Simulation summary

formula  space group  case  functional  remark  result
SrCaHfTiO6  F-43m  -  DFT (PBE)  -  formation energy -3.15 eV per atom
Li6MgI8  Fm-3m  -  PET-MAD-S 1.6 (machine-learned potential)  without LO-TO splitting  highest Γ-point phonon frequency 296 cm^-1
Pb4SSeTe2  R3m  +3% biaxial strain in the (0001) plane, other dimensions held  GFN1-xTB (tight binding)  -  energy difference ΔE with respect to the unstrained lattice 28.41 meV/atom; average in-plane stress (tensile positive) 5.178 GPa
C15 NaPt2  -  at 2.5 GPa  MACE-MPA-0 (machine-learned potential)  -  bulk elastic modulus 136 GPa
InAl4P5  R3m  -  GFN1-xTB (tight binding)  -  volume per atom 22.5 Å^3/atom
KNaTa2S6  P4/mmm  -  RPBE  -  volume per atom 23.2 Å^3/atom
KLi2AuO2  Imm2  -  DFT (r2SCAN)  doubtful: it includes the strain energy of another functional's geometry  ΔE relative to the I4mm configuration 285.1 meV/atom
GeSi11  Pmm2  +3% uniaxial strain along [010]  DFT (r2SCAN)  -  conduction-band effective mass 0.29 mₑ